{"formula": "Ti", "sg": "Fm-3m", "case": "(110) surface, 4.3 Å film", "experiment": "Ti (hcp, P63/mmc): work function = 4.33 eV", "xc": "PBEsol", "work function φ [eV]": 3.5}
{"formula": "Ag(311) slab", "sg": "No. 225", "case": "film thickness 12.5 Å", "experiment": "Ag (Fm-3m): work function = 4.74 eV", "xc": "PBE", "work function φ [eV]": 4.3}
{"formula": "MoRe(10-10) slab", "sg": "No. 166", "case": "film thickness 5.6 Å", "xc": "PBEsol", "work function φ [eV]": 4.2}
{"formula": "MnFe6", "sg": "C2/m", "case": "(100) surface, 10.1 Å film", "xc": "r2SCAN", "remark": "doubtful", "work function φ [eV]": 4.4}
{"formula": "TaGe2(001) slab", "sg": "No. 70", "case": "film thickness 11.1 Å", "xc": "PBEsol", "work function φ [eV]": 4.5}
{"formula": "ZrWTi2C4(11-20) slab", "sg": "No. 166", "case": "film thickness 7.8 Å", "xc": "PBEsol", "work function φ [eV]": 3.9}
{"formula": "L10 NiZn(110) slab", "sg": "No. 123", "case": "film thickness 3.8 Å", "xc": "PBE", "work function φ [eV]": 4.4}
{"formula": "Bi2Sb2S3Te3", "case": "Pb substituting for Sb (site 1 of 2) in a sheet, 1 in 4", "xc": "PW91", "remark": "doubtful", "work function φ [eV]": 5.6}